MS1 gives a vanadium atom occupying a Ti lattice site in Sr3Ti2RuO9 [Cmmm] (1 in 4) (remark: doubtful: it includes the strain energy of another functional's geometry) a substitution energy E_sub of 1.9 eV.